DFT results

crystal	symmetry	system	method	result	lab value
Ge2Si	Cm	point defect In_Ge (next to 2 Ge and 2 Si), 1/24 substitution	r2SCAN	a 6.846 Å; b-axis length 11.81 Å; unit-cell parameter c 6.544 Å; average bond length at the dopant site (4 nearest neighbors) 2.549 Å; lattice volume change on a per-atom basis 1.328 %	-
CsK2CdF5	Immm	-	r2SCAN	a 4.366 Å; b-axis length 6.417 Å; unit-cell parameter c 12.49 Å	-
K2ThF6	P-62m	-	HSE06	a 6.624 Å; unit-cell parameter c 3.829 Å	a = 6.565, c = 3.815 Å (β1, hexagonal)
Hf5Ge3	P63/mcm	-	r2SCAN	a 7.942 Å; unit-cell parameter c 5.525 Å	a = 7.9 Å (hexagonal)
B20 RuGe	P213	point defect Be_Ru, doped with 12.5% beryllium	r2SCAN	a 4.832 Å; average bond length at the dopant site (13 nearest neighbors) 2.738 Å; lattice volume change on a per-atom basis -1.385 %	-
In7GaAs6Sb2	Pm	point defect Hg_In (site 4 of 7), doped with 14.3% mercury	r2SCAN	a 10.71 Å; b-axis length 4.284 Å; unit-cell parameter c 10.75 Å; average bond length at the dopant site (4 nearest neighbors) 2.660 Å; lattice volume change on a per-atom basis -0.452 %	-
Ba2AuAg3Sn4	P-4m2	-	r2SCAN	a 4.836 Å; unit-cell parameter c 11.45 Å	-
TiNi3Si4	Pmc21	-	r2SCAN	a 2.921 Å; b-axis length 12.37 Å; unit-cell parameter c 5.609 Å	-
Mn2Fe2Co3Ni9	Pmm2	-	PBEsol	a 3.490 Å; b-axis length 3.518 Å; unit-cell parameter c 13.85 Å	-
PbCd7S8	Amm2	-	r2SCAN	a 8.453 Å; b-axis length 8.437 Å; unit-cell parameter c 11.90 Å	-
SrMn2Ge2	I4/mmm	point defect Al_Ge, 1/10 substitution	r2SCAN	a 4.337 Å; unit-cell parameter c 11.18 Å; average bond length at the dopant site (4 nearest neighbors) 2.608 Å; lattice volume change on a per-atom basis 0.529 %	-
La2Ru3Co	R-3m	-	PBEsol	a 5.297 Å; unit-cell parameter c 13.05 Å	-